1. bare Ru(0001), bis(acetylacetonato)dicarbonylruthenium adsorbed on a full inhibitor layer of aniline (bound by aniline → C6H6N* + ½ H2; 1.9 per nm²), 1.57 nm² cell: optB88-vdW//r2SCAN+rVV10 (remark: not checked against measurements) energy of molecular adsorption, with negative values meaning bound -2.05 eV
2. CdBa in #221, geometry optimized at the r²SCAN level: r2SCAN + Boltzmann transport with a constant relaxation time (remark: this method missed its lab check on Hall coefficients for a constant mean free path) ordinary Hall coefficient for ω_cτ ≪ 1 at 295 K (R_H < 0 for electrons) -0.048 ×10⁻¹⁰ m³/C
3. α-quartz SiO2 in P3221, interstitial Pt, charge -1, spin 1/2, about C1 symmetry, nucleus: O with 2 Si at 1.60 to 1.63 Å, 3.17 Å from the atom with the most spin: r2SCAN on HSE06 geometries (remark: this charge is never the stable one; in a test radical the isotropic part was over 25% off the all-electron value) isotropic hyperfine interaction with the oxygen-17 nucleus -12.2 MHz, anisotropic ¹⁷O hyperfine coupling constant b (A∥ = a + 2b) -2.12 MHz
4. CH2NCH2 adsorbed on Si-terminated NiSi2(111): rev-vdW-DF2 shortest interfacial C–Si bond, adsorbate C to surface Si 1.97 Å, shortest interfacial N–Si bond, adsorbate N to surface Si 1.88 Å, shortest interfacial N–Ni bond, adsorbate N to surface Ni 2.13 Å, adsorbate C–H bond length 1.10 Å, adsorbate C–N bond length 1.48 Å